DFT results

r²SCAN+rVV10 run on amorphous Al2O3-TiO2-HfO2 (22.8 mol% TiO2 and 14.6 mol% HfO2, balance Al2O3) (remark: a learned potential made the glass) finished: mass density = 4.085 g/cm³, modulus of elasticity = 163.848 GPa, mean cationic coordination number ⟨CN⟩ = 4.949, mean bond distance = 1.868 Å, formation energy E_f = -3.288 eV per atom
r²SCAN+rVV10 run on amorphous Al2O3-HfO2 (35.1 mol% Al2O3, balance HfO2) (remark: a learned potential made the glass) finished: mass density = 6.74 g/cm³